Computed values

HSE06 ΔSCF on r2SCAN+rVV10 geometries predicts that a surface Zn atom (bonded to 3 O, and to N of the adsorbate; 1.5 Å below the adsorbate-free surface's top heavy atom) beside intact adsorbed Hf(NMe2)4 on bare a-InGaZnO4 (θ = 0.86 nm⁻²) (remark: its lab check passed, but had no case like this; one small patch, and a learned potential made the glass; partly dissociated, with a bond stretched by over 18%; its calibration, in a metal, may not carry over) has a core-level Zn 2p3/2 binding energy (from the vacuum level of the adsorbate-free surface, calibrated to one measured line) of 1027.61 eV.
HSE06 ΔSCF on r2SCAN+rVV10 geometries predicts that a surface Zn atom (bonded to 4 O; 1.3 Å below the adsorbate-free surface's top heavy atom; one of 3 alike) beside the adsorbed product of the step O-ZnEt* + O3 → O-Zn(CH2CH2-OOOH)* (earlier: ZnEt2 binds at O-H and loses Et as C2H6) on hydroxyl-terminated wurtzite ZnO(0001) with bridging OH at a surface density of 5.6 nm⁻² (θ = 0.92 nm⁻²) (remark: its lab check passed, but had no case like this; the slab has an unscreened polarization field; the slab's own field lowers the top's lines by roughly 0.2 eV against the substrate's; its calibration, in a metal, may not carry over; the product may have lower forms) has a core-level Zn 2p3/2 binding energy (from the vacuum level of the adsorbate-free surface, calibrated to one measured line) of 1024.44 eV.